First-principles data

GaAl2B2As5 (R3m) by r²SCAN -> V/N 19.1 Å^3/atom
rhombohedral Mg₂SSe (R-3m, rhombohedral) by r²SCAN -> frequency of the lowest Γ-point optical mode (negative values denote imaginary frequencies) 137.2 1/cm
MgPbBeSnTe4 (P2/m) by PET-MAD-S 1.6 (machine-learned potential) -> enthalpy of formation -0.37 eV/atom
monoclinic TaLuSe₄ (P2/c, monoclinic) by r2SCAN+D3(BJ) -> V/N 24.0 Å^3/atom
monoclinic In₄Se₅S (Cm, monoclinic) by PET-OMat-S+D3(BJ) (machine-learned potential) -> V/N 25.0 Å^3/atom
Ga2AlAs3 (I-4m2) by GW (G0W0@r2SCAN) -> calculated band gap 1.95 eV
orthorhombic H₂HgNCl (Pmma, orthorhombic), +1% [010] uniaxial strain, lateral dimensions fixed by HSE06+D3 (remark: without LO-TO splitting) -> highest-frequency Γ mode without LO–TO splitting 3405 1/cm
orthorhombic Rb₄HCl₃ (Cmmm, orthorhombic), P = 8 GPa by GGA-PBEsol -> calculated band gap 3.74 eV
hcp cobalt metal, [1-100] axis strained uniaxially by +2% by GGA-PBEsol (remark: doubtful) -> mean Fermi velocity ⟨vF⟩ 3.441 10⁵ m/s
tetragonal Zn₂Pt₃Ta (P4/mmm, tetragonal), in the unit cell of VPt₃Zn₂ by HSE (remark: without LO-TO splitting) -> highest-frequency Γ mode without LO–TO splitting 232 1/cm
monoclinic WNb₄Ta (C2/m, monoclinic) by PET-MAD-S 1.6 (machine-learned potential) -> G_Hill 29.46 GPa, modulus of elasticity (Hill average) 81.88 GPa, largest normal-mode wavenumber at the simulation cell's Brillouin-zone center 199.1 1/cm, excess enthalpy over a mechanical mixture of C2/m Ta₅W and C2/m Nb₅W 3.053 meV per atom, ν (Hill average) 0.390, longitudinal wave velocity of the polycrystalline aggregate 3.778 km s⁻¹
trigonal AsSI (arsenic sulfoiodide) (P3m1, trigonal), in the unit cell of SbSI by HSE06+D3 -> calculated minimum vertical band gap 2.211 eV
cubic Sc₄PSe₃ (Pm-3m, cubic), under biaxial strain of +2% in the (111) plane by GGA-PBEsol (remark: without LO-TO splitting) -> highest-frequency Γ mode without LO–TO splitting 283 1/cm
tetragonal Cu₂PdFe (P4mm, tetragonal) by PET-OMat-S (machine-learned potential) (remark: without LO-TO splitting) -> highest-frequency Γ mode without LO–TO splitting 251 1/cm
tetragonal Al₄GaP₅ (I-4, tetragonal), under biaxial strain of +0.5% in the (110) plane by HSE -> calculated band gap 2.24 eV
half-Heusler NiZnSb by r²SCAN -> ρ(300 K) 7.7 μΩ cm
orthorhombic Nb₂Zr₂CO₃ (Cmmm, orthorhombic) by MACE-MPA-0 (machine-learned potential) (remark: doubtful: it relaxed to a cell whose proportions differ from the given one's by over 8%) -> bulk modulus B0 209 GPa
cubic Cu₃AsSe₄ (P-43m, cubic) by HSEsol -> calculated band gap 0.00 eV; vs lab value: Cu3AsSe4 (I-42m): band gap 0.88 eV (298 K)
tetragonal Zn₄S₃Se (P-4m2, tetragonal) by BLYP+U -> V/N 21.4 Å^3/atom
Ni3InSn2 (P6/mmm) by r²SCAN -> lattice constant a 5.277 Å, cell parameter along the c axis 4.230 Å, mass per unit volume 8.600 g/cm3, nearest-neighbor distance averaged over all atoms 2.612 Å
orthorhombic CoHf₂N (Cmcm, orthorhombic) by PET-MAD-S 1.6 (machine-learned potential) (remark: without LO-TO splitting) -> highest-frequency Γ mode without LO–TO splitting 514 1/cm
tetragonal AgTiZr (I4mm, tetragonal), +2% [100] uniaxial strain, lateral dimensions fixed by r2SCAN+D3(BJ) -> near-Fermi-level density of states (DOS, window half-width ≈ 0.2 eV) 0.576 states/eV per atom, mean Fermi velocity ⟨vF⟩ 3.584 10⁵ m/s, energy relative to the unstrained structure 3.959 meV per atom, uniaxial stress (tension positive) 3.384 GPa
NbW3 (Immm), at 6 GPa by r²SCAN -> near-Fermi-level density of states (DOS, window half-width ≈ 0.2 eV) 0.367 states/eV per atom, mean Fermi velocity ⟨vF⟩ 8.156 10⁵ m/s
rhombohedral Mo₆Nb (R-3m, rhombohedral) by HSE (remark: without LO-TO splitting) -> highest-frequency Γ mode without LO–TO splitting 249 1/cm
AlB2-type zirconium boride (P6/mmm, hexagonal), under biaxial strain of +0.5% in the (10-10) plane by MS1 -> near-Fermi-level density of states (DOS, window half-width ≈ 0.2 eV) 0.101 states/eV per atom, energy relative to the unstrained structure 0.875 meV per atom, average of the two in-plane principal stresses (tension taken as positive) 2.948 GPa
tetragonal AlGaIn₂S₄ (I-4, tetragonal) by LDA (remark: doubtful: it includes the strain energy of another functional's geometry) -> enthalpy of formation -0.65 eV/atom
tetragonal CdNaRbTe₂ (I-4m2, tetragonal) by GGA-PBEsol (remark: doubtful) -> static k value 13.7
Cd3ZnS3Te (P3m1) by LDA (remark: doubtful: it includes the strain energy of another functional's geometry) -> enthalpy of formation -0.55 eV/atom
Ni3PdSi8 (Pm-3m) by GGA-PBEsol -> enthalpy of formation -0.40 eV/atom
rhombohedral AlSc₃Mg₂O₈ (R-3m, rhombohedral) by r²SCAN -> calculated band gap 4.81 eV
NiAs-type CuSn, ε_biax = +2% in the (0001) plane, all other strains zero by LDA -> calculated band gap 0.00 eV
tetragonal BiBa₄Te₂Br (I4/mmm, tetragonal) by r2SCAN+D4 -> enthalpy of formation -1.95 eV/atom